Ti2Cr6CN3 (C2) by DFT (PBE) -> ΔE_mix vs. C222 Ti₈CN₃ and C222 Cr₈CN₃ 3.173 meV per atom